First-principles data

When a Cl atom (in Cl4Mo; bonded to Mo, and to 2 Cu of the surface; one of 2 alike) of the adsorbed product of the step MoCl5 → MoCl4* + Cl* on pristine Cu(110) (coverage 0.93 per nm²) is calculated with r²SCAN+rVV10 (remark: the product may have lower forms), the d(Cl–Mo) is 2.50 Å, the shortest Cl–Cu_surf bond distance is 2.28 Å, the largest Cl(adsorbate)–Cu(surface) bond distance is 2.45 Å and the height relative to the topmost heavy atom of the surface before adsorption is 2.0 Å.